{"formula": "SrBi6V4O20", "sg": "P-1", "xc": "r2SCAN shifted to the HSE06 gap", "refractive index at long wavelengths": 2.21, "electronic permittivity": 4.88, "refractive index at 589 nm": 2.29, "birefringence at long wavelengths": 0.064, "birefringence at 589 nm": 0.076, "Abbe number": 21}
{"formula": "KCd(NO2)3", "sg": "R3", "xc": "r2SCAN shifted to the HSE06 gap", "refractive index at long wavelengths": 1.68, "electronic permittivity": 2.84, "refractive index at 589 nm": 1.72, "birefringence at long wavelengths": 0.004, "birefringence at 589 nm": 0.006, "Abbe number": 30}